SCAN predicts that YScAlN₃ (yttrium scandium aluminum nitride) [Imm2] (at 8 gigapascals) (remark: doubtful) has an electron effective mass m* of 0.31 mₑ. PBEsol gives HfZr₂O₆ (hafnium zirconium oxide) [Immm] (at 4.5 gigapascals) an electron effective mass m* of 0.78 mₑ. GLLB-SC predicts that AlSiGeTaO₈ [I-4m2] (+1% (001) biaxial strain) has an electron effective mass m* of 1.28 mₑ. r2SCAN gives GaAlS₃ (gallium aluminum sulfide) [Cc] (-1.5% (001) biaxial strain) an electron effective mass m* of 0.37 mₑ. GLLB-SC predicts that ordered Mg₀.₅Hg₀.₅S [R3m] has an electron effective mass m* of 0.16 mₑ. PBE gives RbAlSiO₄ [P6₃] an electron effective mass m* of 0.46 mₑ. r2SCAN predicts that Cu4In3GaO8 [P2/m] has an electron effective mass m* of 0.49 mₑ. revTPSS gives ordered AlP₀.₂As₀.₈ [R3m] (+0.5% (0001) biaxial strain) an electron effective mass m* of 0.31 mₑ.